First-principles data

transition-state theory on optB88-vdW//r2SCAN+rVV10 run on SiO2 (amorphous, dried, strained exposed Si, 1.4 free OH/nm²), reaction C6H6N* + H2 → aniline + H* at a full inhibitor layer of aniline (bound by aniline → C6H6N* + H*; 1.4 per nm²), surface cell area 1.45 nm², p = 10 Pa (remark: r2SCAN+rVV10 missed its lab check on layers' densities and losses; a higher saddle may lie on the way; a lower path may exist; one patch of a glass that a learned potential made; the slab has a lower form) finished: Arrhenius activation energy E_a with the adsorbed state as initial state, T = 250 °C = 2.36 eV, lg(k/s⁻¹) for the reaction starting from the adsorbed state, 250 °C = -11.9, base-10 logarithm of the reverse rate coefficient in s⁻¹ at 250 °C = -4.0, lg of the reactive collision probability at the surface at 250 °C = -25.0
transition-state theory on optB88-vdW//r2SCAN+rVV10 run on bare Ru(0001), reaction C7H18NSi* + H2O → SiMe3(NEt2) + OH* at a full inhibitor layer of (diethylamino)trimethylsilane (bound by SiMe3(NEt2) → SiC7H18N* + ½ H2; 1.9 per nm²), 1.57 nm² cell, gas at 10 Pa (remark: r2SCAN+rVV10 missed its lab check on layers' densities and losses; includes a rearrangement of the surface) finished: Arrhenius activation energy E_a with the adsorbed state as initial state, T = 250 °C = 0.62 eV, lg(k/s⁻¹) for the reaction starting from the adsorbed state, 250 °C = 5.8
transition-state theory on optB88-vdW//r2SCAN+rVV10 run on amorphous HfO2 film surface with an areal OH density of 6.7/nm², reaction O-H* + Hf(NMe2)4 → O-Hf(NMe2)3* + HNMe2 (Hf(NMe2)4 = tetrakis(dimethylamido)hafnium) at a full inhibitor layer of FC6H4NH2 (bound by FC6H4NH2 + OH* → C6H5NF* + H2O; 3.3 per nm²), less one molecule per cell,, surface cell area 1.19 nm², p = 10 Pa (remark: not checked against measurements; one patch of a glass that a learned potential made; with estimated vibrations) finished: Arrhenius activation energy E_a with the adsorbed state as initial state, T = 250 °C = 0.64 eV, lg(k/s⁻¹) for the reaction starting from the adsorbed state, 250 °C = 3.0, base-10 logarithm of the reverse rate coefficient in s⁻¹ at 250 °C = 6.8, lg of the reactive collision probability at the surface at 250 °C = -3.6
transition-state theory on r2SCAN+rVV10 run on bare (100) face of TiN, reaction C3H7Cl2Si* + H2 → C3H8Cl2Si + H* at a full inhibitor layer of trichloro(propyl)silane (bound by Si(nPr)Cl3 → SiC3H7Cl2* + Cl*; 1.7 per nm²), surface cell area 1.78 nm², p = 10 Pa (remark: this method missed its lab check on layers' densities and losses) finished: Arrhenius activation energy E_a with the adsorbed state as initial state, T = 250 °C = 1.20 eV, log10 of the frequency factor for reaction of the adsorbed molecule in s⁻¹ at 250 °C = 12.2, lg(k/s⁻¹) for the reaction starting from the adsorbed state, 250 °C = 0.7, base-10 logarithm of the reverse rate coefficient in s⁻¹ at 250 °C = 8.3, Arrhenius activation energy for product desorption into the gas phase at 250 °C = 1.40 eV, base-10 logarithm of the Arrhenius A factor for release of the gaseous product from the surface, in s⁻¹, at 250 °C = 17.6
transition-state theory on rev-vdW-DF2//r2SCAN+rVV10 run on bare Cu(111), reaction Ru(chd)(CO)3 → Ru(chd)(CO)2* + CO* (Ru(chd)(CO)3 = tricarbonyl(1,3-cyclohexadiene)ruthenium) at a full inhibitor layer of 3-hexyne (bound by hexyne → C6H9* + ½ H2; 2.7 per nm²), 1.48 nm² cell, gas at 10 Pa (remark: not checked against measurements; with estimated vibrations) finished: Arrhenius activation energy E_a with the adsorbed state as initial state, T = 250 °C = 1.52 eV, lg(k/s⁻¹) for the reaction starting from the adsorbed state, 250 °C = -2.1, base-10 logarithm of the reverse rate coefficient in s⁻¹ at 250 °C = 4.5, log10 of the forward rate per site in s⁻¹ at 250 °C, ignoring the reverse reaction = -13.3
transition-state theory on r2SCAN+rVV10 run on bare W(110), reaction MoCl5 → MoCl4* + Cl* at a full inhibitor layer of pinacolborane (bound by HBpin → BC6H12O2* + ½ H2; 2.7 per nm²), less one molecule per cell,, 1.48 nm² cell, gas at 10 Pa (remark: not checked against measurements; from a constrained structure, not a true saddle; with estimated vibrations) finished: Arrhenius activation energy E_a with the adsorbed state as initial state, T = 400 °C = 0.61 eV, log10 of the frequency factor for reaction of the adsorbed molecule in s⁻¹ at 400 °C = 13.2, lg(k/s⁻¹) for the reaction starting from the adsorbed state, 400 °C = 8.7, lg of the reactive collision probability at the surface at 400 °C = 0.0